Computed values

crystal & symmetry & system & functional & result \\
\hline
Be2Cd2S3Te & R3m & - & PET-OMat-S (machine-learned potential) & shear modulus (Hill average) 22.12 GPa; Young's modulus (Hill average) 58.88 GPa; elastic constant C11 81.60 GPa; elastic constant C12 43.56 GPa; elastic constant C13 37.97 GPa; elastic constant C33 126.4 GPa \\
CFe3Zn & Pm-3m & - & HSE06 & volume 11.8 Å³ per atom \\
ZnPbP2 & I-42d & +3% biaxial strain in the (001) plane, other dimensions held & HISS & theoretical band gap 0.66 eV \\
Fe3Co4Ge & P4/mmm & at 4 GPa & r2SCAN & change in volume -1.926 % \\